{"formula": "IrCo6Ni5", "sg": "Immm", "case": "(001) face, film thickness 15.7 Å", "xc": "PBEsol", "surface energy [J/m²]": 2.85}
{"formula": "MgGa2Se3Te", "sg": "C2", "xc": "PET-OMat-S (machine-learned potential)", "volume [Å³ per atom]": 28.1}
{"formula": "Li2SrSe2", "sg": "P-3m1", "case": "(11-20) face, film thickness 10.7 Å", "xc": "PBEsol", "calculated band gap [eV]": 2.66}
{"formula": "CsK2AsO4", "sg": "I-42m", "case": "(100) face, film thickness 6.4 Å", "xc": "HSE03", "calculated smallest direct gap [eV]": 4.111}
{"formula": "Y2Sc5GaN8", "sg": "C222", "case": "neutral N self-interstitial, vs. pure elements, 32 atoms/cell", "xc": "MACE-MPA-0 (machine-learned potential)", "defect formation energy [eV]": 1.53}
{"formula": "Ba2LaHfO6", "sg": "C2/m", "xc": "AM05", "density of states within about 0.4 eV of the Fermi level [states/eV per atom]": 0.922}
{"formula": "MgBeSn2P4", "sg": "I-4", "xc": "r2SCAN", "hole mass (harmonic mean over directions) [m_e]": 0.281, "shear modulus (Hill average) [GPa]": 39.63, "Young's modulus (Hill average) [GPa]": 100.2, "elastic constant C11 [GPa]": 103.2, "elastic constant C12 [GPa]": 52.91, "elastic constant C13 [GPa]": 52.71}
{"formula": "SnGe4CSi2", "sg": "P1", "xc": "SevenNet-0 (machine-learned potential)", "longitudinal speed of sound in a polycrystal [km/s]": 4.443, "transverse speed of sound in a polycrystal [km/s]": 2.094, "elastic Debye temperature [K]": 257.2}
{"formula": "Zn8SeTe7", "sg": "P3m1", "case": "neutral Te vacancy (site 1 of 7), 48-atom cell, from the pure elements", "xc": "r2SCAN", "defect formation energy [eV]": 3.58}
{"formula": "BaAg2Te2", "sg": "Pnma", "case": "(010) face, film thickness 9.2 Å", "xc": "HSE06", "remark": "doubtful: it includes the strain energy of another functional's geometry", "surface energy [J/m²]": 0.38}
{"formula": "InGaO3 II", "observed": "InGaO3 (β-Ga2O3 type, C2/m): band gap = 3.3 eV (approximate)", "xc": "TASK", "calculated widest gap near the Fermi level [eV]": 3.248, "calculated gap between filled and empty levels [eV]": 3.248}
{"formula": "CaIrSn3", "sg": "I4mm", "case": "(100) face, film thickness 7.1 Å", "xc": "MVS", "remark": "doubtful: the cells may differ in a second way, such as a distortion that only some of them made, so their differences needn't come from the stated change", "work function [eV]": 4.12}
{"formula": "ZrNi2Sn", "sg": "P6_3/mmc", "case": "(10-10) face, film thickness 11.0 Å", "xc": "r2SCAN", "work function [eV]": 3.67}
{"formula": "Zn2Lu2AlGaSe2Te6", "sg": "P1", "xc": "HSE06", "energy of mixing from ZnLuAlSeTe3 and ZnLuGaSeTe3 in the P1 structure [meV/atom]": 0.016}
{"formula": "PtAg", "sg": "Pmmn", "case": "(010) face, film thickness 11.8 Å", "xc": "r2SCAN", "remark": "doubtful: the cells may differ in a second way, such as a distortion that only some of them made, so their differences needn't come from the stated change", "surface energy [J/m²]": 1.13}
{"formula": "PdCu5", "sg": "Cmmm", "xc": "SevenNet-l3i5 (machine-learned potential)", "energy of formation [eV per atom]": -0.07}